Computed values

- cubic SrTiO3 (Pm-3m): r²SCAN+U+rVV10 calculated energy band gap 2.44 eV; vs observed: band gap 3.2 eV (bulk)
- Ga3PdEr2 (Cm): r2SCAN (remark: 4f levels left out) calculated energy band gap 0.00 eV